First-principles data

Task: estimate the HSE06 with spin-orbit coupling result for YPtSb [F-43m, cubic].
Answer: valley splitting of the valence edge in HSE06 0.000 meV and margin of the split-off energy over the gap with the coupling in HSE06 0.20 eV

Q: What does HSE06 with spin-orbit coupling give for Tl4SnTe3 [I4/mcm, tetragonal]?
A: The valley splitting of the valence edge in HSE06 is 0.000 meV.